Formula; Space group; Case; Method; Remark; Result
hexagonal Ni₃Mn; P6₃/mmc, no. 194; -; r2SCAN; -; "lattice constant a 5.046 Å; lattice constant c 4.088 Å; density 8.511 g/cm³; mean distance to the nearest neighbour 2.481 Å; shortest distance between two atoms 2.468 Å"
monoclinic Au₄BaAs₂; C2/m, no. 12; -; r²SCAN+SOC; -; volume 24.6 Å³ per atom
orthorhombic Sn₂CdMg₃O₈; Imm2, no. 44; -; PBEsol+D3; -; "calculated widest gap near the Fermi level 2.063 eV; calculated gap between filled and empty levels 2.063 eV"
orthorhombic IrFeB(100) surface; Fdd2, no. 43; 8.4 Å thin film; r²SCAN+rVV10; -; work function 4.95 eV
trigonal V₂BaF₆(112̄0) surface; P3̄1m, no. 162; 5.5 Å thin film; PBEsol; not the ground state; ionization potential 3.23 eV
Mg3AgIn12; P4/mmm; neutral In vacancy (site 1 of 5), 32-atom cell, from the pure elements; HSE06; doubtful: it includes the strain energy of another functional's geometry; defect formation energy 0.43 eV
monoclinic Bi₂Mn₂Ca(010) surface; P2₁/m, no. 11; 4.0 Å thin film; LDA; not the ground state; "density of states within about 0.2 eV of the Fermi level 0.977 states/eV per atom; spin polarisation near the Fermi level -6.90 %; largest spin moment on one atom 4.337 μB"
RhRu₅; -; (100) film, ~12 Å thick ({10-11} of the parent hexagonal lattice); HSE06; -; calculated band gap 0.00 eV